crystal & symmetry & system & functional & calculated band-gap energy [eV] \\
\hline
ZnSi$_{0.875}$Sn$_{0.125}$P$_2$ & I$\bar{4}$2d & random alloy & HSE06 & 1.9 \\
Ba2Sn0.222Zr0.778O4 & I4/mmm & random alloy & HSE06 & 5.0 \\
triclinic MgS$_2$O$_7$ & P$\bar{1}$ & - & r²SCAN & 6.6 \\
CaPt$_{0.5}$Ir$_{0.5}$O$_3$ & Cmcm & random alloy & HSE06 & 1.7 \\